{"formula": "PbSnNb2S4(0001)", "sg": "No. 164", "xc": "r2SCAN+rVV10", "surface energy γ [J m⁻²]": 0.2}
{"formula": "MnSn3O8", "sg": "Pmmm", "case": "(010) surface", "xc": "r2SCAN+rVV10", "remark": "may be polar", "surface energy γ [J m⁻²]": 1.5}
{"formula": "Zr21Si6C6N22", "sg": "P-3m1", "case": "(0001) surface", "xc": "r2SCAN", "surface energy γ [J m⁻²]": 3.0}
{"formula": "Ca2ThO3(10-12)", "sg": "No. 194", "xc": "r2SCAN", "surface energy γ [J m⁻²]": 0.9}
{"formula": "Th2C(0001)", "sg": "No. 166", "xc": "r2SCAN+rVV10", "surface energy γ [J m⁻²]": 0.9}
{"formula": "Mn2FeN3(01-11)", "sg": "No. 164", "xc": "r2SCAN", "surface energy γ [J m⁻²]": 1.3}
{"formula": "RhIr3Si2(1 1 2)", "sg": "No. 115", "xc": "r2SCAN", "surface energy γ [J m⁻²]": 2.2}
{"formula": "Ca3Ga2Te2O12(0 0 1)", "sg": "No. 142", "xc": "r2SCAN", "surface energy γ [J m⁻²]": 1.2}
{"formula": "HfVSi2", "sg": "Pbam", "case": "(110) surface", "xc": "r2SCAN", "surface energy γ [J m⁻²]": 1.9}
{"formula": "TeI(0001)", "sg": "No. 164", "xc": "r2SCAN+D4", "surface energy γ [J m⁻²]": 0.1}
{"formula": "HfZr3O8", "sg": "P-1", "case": "(-112) surface", "xc": "r2SCAN", "surface energy γ [J m⁻²]": 1.4}
{"formula": "Ga5Al3SiO14(4 0 -3)", "sg": "No. 8", "xc": "r2SCAN", "remark": "may be polar", "surface energy γ [J m⁻²]": 1.4}
{"formula": "CsRbPbS3", "sg": "P-1", "case": "(10-1) surface", "xc": "r2SCAN", "surface energy γ [J m⁻²]": 0.2}
{"formula": "Ba2BiInS5(0 1 0)", "sg": "No. 36", "xc": "r2SCAN+rVV10", "surface energy γ [J m⁻²]": 0.6}
{"formula": "Sn(AsO4)(OH)·H2O(0 0 1)", "sg": "No. 2", "xc": "r2SCAN", "surface energy γ [J m⁻²]": 0.3}
{"formula": "Cs2Rb2NaSnWO3F9(10-11)", "sg": "No. 160", "xc": "r2SCAN", "surface energy γ [J m⁻²]": 0.3}
{"formula": "spinel CdAl2O4(1 0 0)", "sg": "No. 227", "xc": "r2SCAN", "remark": "may be polar", "surface energy γ [J m⁻²]": 1.8}
{"formula": "Ti3Re2AlB4", "sg": "P63/mmc", "case": "(0001) surface", "xc": "r2SCAN", "surface energy γ [J m⁻²]": 2.5}
{"formula": "Pb2TiS4(0 1 1)", "sg": "No. 55", "xc": "r2SCAN+rVV10", "surface energy γ [J m⁻²]": 0.4}
{"formula": "ordered MgSe0.5S0.5(10-11)", "sg": "No. 187", "xc": "r2SCAN+rVV10", "surface energy γ [J m⁻²]": 0.9}
{"formula": "AcCdAsSe(1 0 1)", "sg": "No. 59", "xc": "r2SCAN+rVV10", "surface energy γ [J m⁻²]": 0.8}
{"formula": "chalcopyrite BeCN2(1 0 0)", "xc": "r2SCAN+rVV10", "surface energy γ [J m⁻²]": 3.4}
{"formula": "Ni(NO3)2(11-20)", "sg": "No. 148", "xc": "r2SCAN+U+rVV10", "surface energy γ [J m⁻²]": 0.6}
{"formula": "Rb2MgZn2Si2H10(1 1 1)", "sg": "No. 15", "xc": "r2SCAN", "remark": "perhaps lowered by a distortion", "surface energy γ [J m⁻²]": 0.3}